Simulation summary

DFT (PBEsol) run on α-cristobalite SiO2(101) slab bearing 4.9 single silanols (≡Si-OH) per square nanometer of surface, band of the umbrella of CH3 bonded to O (one mode per cell) at the reacting site after the step O-HfCl3* + MeOH → O-HfCl2(OMe)* + HCl (earlier: HfCl4 binds at O-H and loses Cl as HCl), 1.6 nm² supercell (remark: not checked against measurements; the product may have lower forms; rough, from few k-points) finished: infrared intensity (per cell, summed over both in-plane directions) = 0.9 km/mol